| Crystal | Case | Functional | Remark | Result |
|---|---|---|---|---|
| near-interface C_O in an a-HfO2/a-InGa3Zn2O8 stack | 6.8 Å into the amorphous InGa3Zn2O8 from interface 2 | HSE | one site in one model; one charge is only metastable; the glass itself may hold the carrier; the defect moves or rebonds away from this site; includes a wider rearrangement of the stack; an unsure charge correction; its depth differs with its charge; this method missed its lab check | (+6/+4) charge transition level above the a-InGa3Zn2O8 VBM 3.42 eV |
| O_i near the a-Al2O3/a-InGa3Zn2O8 interface | 2.2 Å into the amorphous InGa3Zn2O8 from interface 1, bonded to 1 Al + 1 In + 1 Zn at charge +2, bonded to 2 Al + 1 Ga + 1 Zn at charge -2 | HISS | one site in one model; a metastable level in HSE06; includes a wider rearrangement of the stack; the defect moves or rebonds away from this site; not converged with the cell's size; the same calculation in HSE06 missed its lab check | (+1/0) charge transition level above the a-InGa3Zn2O8 VBM 1.58 eV |